Simulation summary

According to a collision-limit estimate on ωB97M(2)//PBE0-D3(BJ), the gas-phase reaction [Y(OMe)3]2 → 2 Y(OMe)3 (remark: not checked against measurements) has a log10 of an upper bound on the high-pressure rate constant in s⁻¹ (200 °C) of -8.5, a log10 of an upper bound on the high-pressure rate constant in s⁻¹ (300 °C) of -3.5 and a log10 of an upper bound on the high-pressure rate constant in s⁻¹ (400 °C) of 0.0.
According to PBEsol on HSE06 geometries, the point defect Mg_Hf in o-HfO2 (Pca21, no. 29) (charge -1, spin 1/2, about C1 symmetry, nucleus: Mg with 6 O at 2.10 to 2.22 Å, part of the defect, 2.11 Å from the atom with the most spin) (remark: this charge is never the stable one; the electron may be partly the host's own) has a quadrupole coupling eQVzz/h of ²⁵Mg of 5.10 MHz and a net spin on the atom (in its Voronoi cell) of -0.004 electrons.
According to DFT-LDA, a SnSe2-supported SnSSe layer (Se-Sn-S bottom to top) in AbC BcA registry (registry given bottom first, anions in caps, strained to a shared lattice constant a) (remark: not checked against measurements) has an energy relative to AbC AbC stacking of 39.74 meV per unit cell, an interlayer spacing between the facing atomic planes of 2.993 Å, an electrostatic potential step (vacuum above minus below) of -295.4 mV, an interlayer shear mode of rigid layers of 13.5 cm-1 and an interlayer breathing mode of rigid layers of 27.5 cm-1.
At the r²SCAN on PBEsol geometries level, Al solute substituting for Ta at the 71° mixed dislocation with Burgers vector 1/2⟨111⟩ in Ta (Im-3m, no. 229) (Burgers vector b = 1/2⟨111⟩, ξ = ⟨111⟩, glide on (110), linear defect density of 1 per 8.5 Å) (remark: this method missed its lab check) shows a binding energy to the dislocation (positive if they attract) of 0.60 eV.
At the RPBE on r²SCAN+rVV10 geometries level, the short-circuited Pt/o-Hf0.5Zr0.5O2/Pt heterostructure (polar Pca2_1 phase, all layers (111)-oriented) (6 cation planes thick, ordered alloy, fcc Pt strained to fit the film, abrupt single-domain model, polarization counted from cubic fluorite, with Y in place of all the outermost cations and 1/2 O removed for each outermost cation at its top interface, at the top electrode) (remark: the same calculation in r2SCAN+rVV10 missed its lab check; an electrode reconstructed; includes any change in the interface's bonding) shows a change in the electron barrier on polarization switching (pointing away from the electrode minus toward it) of 0.61 eV.
According to rev-vdW-DF2, Si3H8(ad) → SiH3SiH2(ad) + SiH3(ad) on RhSi(011) (MnP prototype, axis lengths b < a < c, Si-terminated) with Si precoverage 12.6 nm⁻² (1.58 nm² of surface per periodic cell) (remark: this method missed its lab check on clean surfaces' barriers; the search may have missed a lower arrangement of the layer; it binds differently on the clean surface; the clean surface's value is doubtful) has an energy of the transition state less that on the clean surface, both relative to the gas of 0.51 eV.
At the harmonic transition-state theory on optB88-vdW//rev-vdW-DF2 level, the reaction Pt(CH3)3(Cp)* → Pt(cyclo[CCHCHCHCH])(CH3)3* + H* on Pt(111) (remark: the same calculation in rev-vdW-DF2 missed its lab check on barriers; an adsorbate's ring lies on the surface, and has nearly left its metal; a pose with a barely broken bond is lower; the barrier may be too low, as DFT didn't follow the whole path) shows a log10 of the backward rate constant in s⁻¹ (300 °C, per site at unit coverages) of -3.7.
At the r²SCAN+rVV10 level, the etch step CH3Cl(g) → CH3 (on 1 O) + Cl (on 2 Zr) (CH3Cl breaking its C-Cl bond) on clean (001) facet of m-ZrO2 (simulation cell with a 1.07 nm² cross-section parallel to the surface) (remark: the surface is metastable, as it has a lower form) shows a zero-point correction to the activation barrier (from the adsorbed state) of -0.07 eV, a zero-point correction to the transition-state energy (relative to the separated reactants) of -0.02 eV, a zero-point correction to the adsorption energy before reaction of 0.05 eV and a zero-point correction to the reaction energy (from the separated reactants to the product) of 0.07 eV.